Computed values

In₅S₆Tl (P2₁/m) | r²SCAN+rVV10 | D_calc: 5.36 g cm⁻³ | E_compound − E_competing phases: 0 meV per atom | cohesive energy per atom: 3.55 eV/atom
CuSScSe (P3m1) | r²SCAN | D_calc: 4.62 g cm⁻³ | E_compound − E_competing phases: 15 meV per atom | cohesive energy per atom: 4.73 eV/atom
Ni₃Si₂Y (Imma) | r²SCAN | D_calc: 6.47 g cm⁻³ | E_compound − E_competing phases: 58 meV per atom | cohesive energy per atom: 5.28 eV/atom | DOS(EF): 0.51 per eV per atom
Pd₅Sc₆ (Immm) | r²SCAN | D_calc: 6.35 g cm⁻³ | E_compound − E_competing phases: 48 meV per atom | cohesive energy per atom: 4.85 eV/atom | DOS(EF): 0.65 per eV per atom
Au₂GeSe₄Sr (I222) | r²SCAN | D_calc: 6.60 g cm⁻³ | E_compound − E_competing phases: 15 meV per atom | cohesive energy per atom: 3.56 eV/atom
NbSn₂ (Fddd) | r²SCAN | D_calc: 8.11 g cm⁻³ | E_compound − E_competing phases: -3 meV per atom | cohesive energy per atom: 4.39 eV/atom | DOS(EF): 0.54 per eV per atom [expt.: density 8.08 g/cm³]
BiSc₂Te (R-3m) | r²SCAN | D_calc: 6.72 g cm⁻³ | E_compound − E_competing phases: 45 meV per atom | cohesive energy per atom: 4.22 eV/atom | DOS(EF): 0.56 per eV per atom
LiMgZr (P4/nmm) | r²SCAN | D_calc: 3.11 g cm⁻³ | E_compound − E_competing phases: 17 meV per atom | cohesive energy per atom: 3.01 eV/atom | DOS(EF): 0.52 per eV per atom
BaHSbZn (P4/nmm) | r²SCAN+rVV10 | D_calc: 5.80 g cm⁻³ | E_compound − E_competing phases: 130 meV per atom | cohesive energy per atom: 2.96 eV/atom | DOS(EF): 0.10 per eV per atom
Mg₃S₂Se (P-3m1) | r²SCAN+rVV10 | D_calc: 3.26 g cm⁻³ | E_compound − E_competing phases: 12 meV per atom | cohesive energy per atom: 3.99 eV/atom
Ge₄Na₃Pd₄ (I-43m) | r²SCAN | D_calc: 5.85 g cm⁻³ | E_compound − E_competing phases: 20 meV per atom | cohesive energy per atom: 3.60 eV/atom | DOS(EF): 0.31 per eV per atom
Se₅Zr (Cmcm) | r²SCAN+D4 | D_calc: 5.05 g cm⁻³ | E_compound − E_competing phases: 35 meV per atom | DOS(EF): 0.00 per eV per atom
Tm3Ir (Pnma) | r²SCAN | D_calc: 11.53 g cm⁻³ | DOS(EF): 0.727 per eV per atom
N₂Ti₃ (Immm) | r²SCAN | D_calc: 5.03 g cm⁻³ | cohesive energy per atom: 6.40 eV/atom | DOS(EF): 0.462 per eV per atom
Ag₂Cu₂S₄Ti (I-42m) | r²SCAN+rVV10 | D_calc: 4.91 g cm⁻³ | E_compound − E_competing phases: 0 meV per atom | cohesive energy per atom: 4.19 eV/atom
mu-Fe₆Nb₇ | r²SCAN | D_calc: 8.37 g cm⁻³ | E_compound − E_competing phases: 10 meV per atom | cohesive energy per atom: 5.63 eV/atom | DOS(EF): 0.72 per eV per atom
YCrO4F (C2/m) | r²SCAN | D_calc: 3.56 g cm⁻³ | E_compound − E_competing phases: 4 meV per atom | cohesive energy per atom: 5.70 eV/atom
InPdSm (P-62m) | r²SCAN | D_calc: 9.13 g cm⁻³ | E_compound − E_competing phases: -41 meV per atom | DOS(EF): 0.88 per eV per atom
monoclinic Bi₂Pd | r²SCAN+rVV10 | D_calc: 11.56 g cm⁻³ | E_compound − E_competing phases: 8 meV per atom | cohesive energy per atom: 3.39 eV/atom | DOS(EF): 0.36 per eV per atom [expt.: density 11.65 g/cm³ (α, X-ray density)]
Al₈CoSc₂ (P4/mmm) | r²SCAN | D_calc: 3.37 g cm⁻³ | E_compound − E_competing phases: 0 meV per atom | cohesive energy per atom: 4.25 eV/atom | DOS(EF): 0.32 per eV per atom
Mg₃NiO₄ (I4/mmm) | r²SCAN+U | D_calc: 4.39 g cm⁻³ | E_compound − E_competing phases: -4 meV per atom
Nb₂O₁₃Te₄ (Pc) | r²SCAN | D_calc: 5.28 g cm⁻³ | E_compound − E_competing phases: 14 meV per atom | cohesive energy per atom: 4.83 eV/atom
O₂SrZn (Pnma) | r²SCAN | D_calc: 5.59 g cm⁻³ | E_compound − E_competing phases: -13 meV per atom | cohesive energy per atom: 4.56 eV/atom
L12 Rh₃Sc | r²SCAN | D_calc: 9.93 g cm⁻³ | E_compound − E_competing phases: -45 meV per atom | cohesive energy per atom: 5.73 eV/atom | DOS(EF): 0.87 per eV per atom
AsSb₂Te (R-3m) | r²SCAN | D_calc: 6.68 g cm⁻³ | E_compound − E_competing phases: 119 meV per atom | cohesive energy per atom: 2.48 eV/atom | DOS(EF): 0.64 per eV per atom
Ba₄I₃S (R-3m) | r²SCAN+rVV10 | D_calc: 5.14 g cm⁻³ | E_compound − E_competing phases: 10 meV per atom | cohesive energy per atom: 3.84 eV/atom | DOS(EF): 0.53 per eV per atom
hexagonal FeGe (P6/mmm) | r²SCAN | D_calc: 7.27 g cm⁻³ | E_compound − E_competing phases: 58 meV per atom | cohesive energy per atom: 4.26 eV/atom | DOS(EF): 0.64 per eV per atom
lapieite (CuNiS₃Sb) | r²SCAN+rVV10 | D_calc: 5.13 g cm⁻³ | E_compound − E_competing phases: -5 meV per atom | cohesive energy per atom: 3.91 eV/atom [expt.: density 4.97 g/cm³ (lapieite)]
Nb2Sb4O11 (P-1) | r²SCAN | D_calc: 5.56 g cm⁻³ | E_compound − E_competing phases: 42 meV per atom | cohesive energy per atom: 5.19 eV/atom
CaIr2Zn9 (I41/amd) | r²SCAN | D_calc: 8.91 g cm⁻³ | E_compound − E_competing phases: 27 meV per atom | cohesive energy per atom: 2.74 eV/atom | DOS(EF): 0.36 per eV per atom
CNb₃Si (Cmcm) | r²SCAN | D_calc: 7.35 g cm⁻³ | E_compound − E_competing phases: -1 meV per atom | cohesive energy per atom: 7.03 eV/atom | DOS(EF): 0.44 per eV per atom
Ag₂GeHgS₃Te (Cm) | r²SCAN+rVV10 | D_calc: 6.06 g cm⁻³ | E_compound − E_competing phases: 42 meV per atom | cohesive energy per atom: 3.06 eV/atom